Calculations on ZrTiGe2Sb2 [P4mm] with rSCAN yield a ΔHf of -0.5 eV atom⁻¹. With DFT (PBEsol), we obtain for orthorhombic Hf2V2CN3 [Cmmm] a θD from elastic constants of 625.6 K. With DFT (PBEsol), we obtain for tetragonal TiSiO4 [I-4] (+2% equibiaxial strain in (001)) a lowest Γ-point phonon frequency excluding acoustic modes (imaginary reported as negative) of 56.57 cm^-1. With DFT (PBEsol), we obtain for Rh4Ni [Immm] a lowest Γ-point phonon frequency excluding acoustic modes (imaginary reported as negative) of 122.0 cm^-1. Calculations on monoclinic YIn2AlN4 [Pm] (in the YGa2AlN4 lattice) with AM05 yield a theoretical bandgap of 1.2 eV. Calculations on Te4Sb3AsCl4 [Cm] with DD-RSH-CAM yield a theoretical bandgap of 1.1 eV. With DFT-LDA, we obtain for CaZn2GaAl [F222] a DOS near EF (about ±0.4 eV) of 0.320 states/eV per atom. Calculations on hexagonal ordered Si0.5Ge0.5 [P63mc] with PBE0-1/3 yield a theoretical minimum direct band gap of 2.433 eV. With DFT (PBEsol), we obtain for rhombohedral LaPdCuZn [R3m] ((11-20)-plane biaxial strain: -3.6%, cell clamped out of plane) (remark: doubtful: two programs disagree under PBEsol) a strain energy per atom of 31.14 meV/atom. With r2SCAN meta-GGA, we obtain for Cu2HgIn2Se3S2 [Cm] an ω_max(Γ) of the simulation cell of 318.9 cm^-1 and a Cu2HgIn2S5–Cu2HgIn2Se5 mixing energy (Cm endmembers as reference) of 0.372 meV/atom. With B1WC, we obtain for cubic KLiSO4 [F-43m] a theoretical bandgap of 6.6 eV. With r2SCAN meta-GGA, we obtain for beta-HfMo2O8 (+2% equibiaxial strain in (001)) an εzz (z normal to the (001) plane) of -1.422 %. Calculations on cubic ordered W3Ge0.5Si0.5 [Pm-3] with rev-vdW-DF2 yield an average volume per atom of 15 Å³/atom. With DFT (PBEsol), we obtain for monoclinic Ag3NbS2TeSe [Cm] (+1% equibiaxial strain in (001)) a strain energy per atom of 1.139 meV/atom and a direction-averaged in-plane stress σip (positive for tension) of 0.648 GPa. With DFT (PBEsol), we obtain for hexagonal LaCu2Sn3 [P6/mmm] an average volume per atom of 22 Å³/atom. With HSE06 hybrid DFT, we obtain for cubic Pb2AlTaO6 [Fm-3m] a theoretical bandgap of 3.8 eV. Calculations on orthorhombic SrCaNi2Zn [Imm2] (in the SrCaPd2Zn lattice) with DFT-LDA yield a DOS near EF (about ±0.2 eV) of 0.567 states/eV per atom. With r2SCAN meta-GGA, we obtain for Cr3Si [Fm-3m] (remark: doubtful) a density ρ of 6.340 g/cm³, an average nearest-neighbour interatomic distance of 2.502 Å, a lattice parameter along the a axis of 5.778 Å and an average of the 8 shortest interatomic distances from the Cr site of 2.502 Å. Experimentally, Cr3Si (Pm-3n) has a density of 6.4 g/cm³. Calculations on Ca4Sc6O13 [I-43m] with mBJ yield a theoretical minimum direct band gap of 6.000 eV. Calculations on NiAs-type BaO [P63/mmc] (-2% biaxial strain in the (10-10) plane) with rigid-ion Morse (force field) yield a strain energy per atom of 5.318 meV/atom and a direction-averaged in-plane stress σip (positive for tension) of -2.075 GPa. Calculations on rhombohedral LaGaO3 [R-3c] with DFT-LDA yield a one-third of the trace of the high-frequency dielectric tensor of 5.053, a directionally averaged long-wavelength refractive index of 2.248 and a double refraction (ne − no) of -0.057. Calculations on monoclinic CsZnAs [C2/m] (at a pressure of 4 GPa) with HSE06 hybrid DFT yield a theoretical bandgap of 1.8 eV. Calculations on orthorhombic Mg2SiO4 [Cmc21] ((001)-plane biaxial strain: +2.4%, cell clamped out of plane) with r2SCAN+D3(BJ) yield a one-third of the trace of the high-frequency dielectric tensor of 3.118 and a directionally averaged long-wavelength refractive index of 1.766. As measured, unstrained Mg2SiO4 (olivine) has a refractive index of 1.651 (at 589 nm, mean index). With optB88-vdW, we obtain for rhombohedral CaLa2Ir [R3m] (at a pressure of 6 GPa) a DOS near EF (about ±0.2 eV) of 1.169 states/eV per atom and a ⟨vF⟩ of 2.539 10⁵ m/s. With HSE06 hybrid DFT, we obtain for ZrVRu2 [Fm-3m] (remark: without LO-TO splitting) a maximum zone-center phonon frequency (no LO-TO splitting) of 228 cm^-1. Calculations on rock-salt AgCl [Fm-3m] with AFQMC yield a compression modulus of 56 GPa. As measured, it has a bulk modulus of 44.1 GPa. With DFT (PBEsol), we obtain for monoclinic Ca4Cu3AuGa2 [Cm] (-1% equibiaxial strain in (001)) an average volume per atom of 20 Å³/atom. Calculations on cubic Hf2RuCu [Fm-3m] with HSE06 hybrid DFT yield an average volume per atom of 17 Å³/atom. Calculations on trigonal Li2ZrF6 with HSE06 hybrid DFT yield a theoretical minimum direct band gap of 9.093 eV. With HSE06 hybrid DFT, we obtain for tetragonal Sr2AlNbO6 [I4/m] (remark: doubtful; without LO-TO splitting) a maximum zone-center phonon frequency (no LO-TO splitting) of 863 cm^-1. Calculations on hexagonal HfPdSi [P-6m2] with DFT-LDA yield a DOS near EF (about ±0.4 eV) of 0.383 states/eV per atom. With SevenNet-l3i5 (machine-learned potential), we obtain for rhombohedral In4GaN4Sb [R3m] a second-order elastic constant C11 of 132.5 GPa, a second-order elastic constant C12 of 67.78 GPa, a second-order elastic constant C13 of 24.26 GPa, a second-order elastic constant C33 of 83.97 GPa and a second-order elastic constant C44 of -4.40 GPa.